Calculated properties

| Compound | Symmetry | System | Functional | Result |
|---|---|---|---|---|
| Rb2Se | Pnma, no. 62 | temperature: 300 | DFT-r2SCAN | r2SCAN BTE 4ph share of heat-carrying phonon scattering at T = 300 K 21 %; phonon mean free path at 50% cumulative lattice thermal conductivity at 300 K (BTE, r2SCAN) 3.7 nm |
| Cl6HfTl2 | R-3, no. 148 | - | r2SCAN+rVV10 | maximum zone-center phonon frequency without the nonanalytic correction 343 cm-1; position of the strongest Raman peak between 120 and 400 cm⁻¹ 164 cm-1; Raman scattering efficiency of the strongest peak in the 120–400 cm⁻¹ range 300.9 10⁻⁹ per cm and steradian; total Raman scattering efficiency in the 120–400 cm⁻¹ range (excluding LO modes) 625.5 10⁻⁹ per cm and steradian; fraction of the full spectrum's integrated Raman intensity due to the strongest line from 120 to 400 cm⁻¹ 48 % |
| PbGeTeO6 | P312 | temperature: 300 | Boltzmann equation in PET-OMat (on a structure that the potential relaxed and DFT didn't) | average lattice thermal conductivity at 300 K from the Boltzmann transport equation with a machine-learned potential 4.40 W m-1 K-1; highest principal lattice thermal conductivity at 300 K from the Peierls–Boltzmann equation with a machine-learned force field 5.50 W m-1 K-1; smallest principal value of the MLIP-based BTE lattice thermal conductivity tensor at 300 K 2.30 W m-1 K-1; anisotropy factor κ_lat(max)/κ_lat(min) at T = 300 K from the BTE with MLIP force constants 2.34; Tr(κ_L)/3 of the isotope-pure crystal at 300 K from the phonon Boltzmann equation with an ML interatomic potential 4.50 W m-1 K-1; mode-averaged relative phonon linewidth ⟨Γ/ω⟩ (MLFF + BTE, 300 K) 1.5 % |
| Ag2Ge2Sr | I4/mmm, no. 139 | - | phonons alone in PBEsol, at 300 K | electron mean free path λ (300 K) 12.7 nm |